DFT results

Calculations on La3CeCu2O8 [Amm2] (at 6 GPa) with BEEF-vdW yield a volume of 14 Å³ per atom.
Calculations on Au1 Ga2 Ta1 [P4/mmm] with HSE12 yield a volume of 16 Å³ per atom.